First-principles data

| crystal | space group | theory | shear modulus [GPa] | Young's modulus [GPa] |
|---|---|---|---|---|
| HfPd23Sr8O32 | I-4m2, tetragonal | DFT (r2SCAN) | 68 | 181 |
| ZnPtU | Pnma, orthorhombic | DFT (r2SCAN) | 33 | 90 |
| Nb2Se3 | P21/m, monoclinic | r²SCAN+rVV10 | 48 | 120 |
| W2Ir3B5 | P-6m2 | DFT (r2SCAN) | 73 | 203 |
| ScZr3N | Pm-3m | DFT (r2SCAN) | 64 | 165 |
| Ga2RhLi | Fm-3m, cubic | r²SCAN+rVV10 | 43 | 117 |
| Ga6Cu6Sr | Immm, orthorhombic | DFT (r2SCAN) | 60 | 149 |
| zinc-blende GaBi | F-43m | r²SCAN+rVV10 | 24 | 62 |
| AlCuGeTe4 | I-4, tetragonal | r²SCAN+rVV10 | 24 | 59 |
| VCrO3 | R3c, rhombohedral | r²SCAN+U | 106 | 275 |
| IrCa2O5 | Pnma, orthorhombic | r²SCAN+rVV10 | 57 | 144 |
| rubidium disulfide | P-62m, hexagonal | r²SCAN+rVV10 | 8 | 22 |
| SnBa2As2 | P21/c, monoclinic | r²SCAN+rVV10 | 21 | 54 |
| MgZrIn2 | I4/mmm | r²SCAN+rVV10 | 43 | 109 |
| PaNaO3 | Pm-3m, cubic | r²SCAN+rVV10 | 60 | 159 |
| ordered AgCd0.5Zn0.5 | P4/mmm, tetragonal | DFT (r2SCAN) | 30 | 82 |